Simulation summary

Task: estimate the PBEsol result for Fe2Pt3Ni3 (P4mm) (-1% uniaxial strain along [001]) (remark: doubtful).
Answer: uniaxial tensile stress (negative in compression) -1.780 GPa

Q: What does PBE give for Ru2GeSi (P4/mmm) (-1% biaxial strain in the (110) plane)?
A: The volume is 13.3 Å³ per atom.